First-principles data

DD-PBE0 on r2SCAN geometries gives one Rh interstitial in FSG (SiOF) with 7% F (q = 0 e, averaged over the simulation cells) (remark: not checked against measurements; the glass is a bond-switching model) an energy barrier to migrate 10 Å from the most stable site of 0.66 eV.
DD-PBE0 on r2SCAN geometries predicts that an added Ru atom in organosilicate glass (SiCOH), methyl-to-silicon ratio 2:3 (q = +1 e, averaged over the simulation cells) (remark: not checked against measurements; the glass is a bond-switching model) has an energy barrier to migrate 10 Å from the most stable site of 0.67 eV.
r2SCAN+rVV10 on r2SCAN geometries gives Co_i in amorphous HfO$_{2}$ (q = 0 e, averaged over the simulation cells) (remark: not checked against measurements; a learned potential made the glass; a lower path may be missing) an energy barrier to migrate 10 Å from the most stable site of 1.95 eV.
r2SCAN gives one Mo interstitial in FSG (SiOF) with 7% F (q = +1 e, averaged over the simulation cells) (remark: not checked against measurements; the glass is a bond-switching model) an energy barrier to migrate 10 Å from the most stable site of 0.64 eV.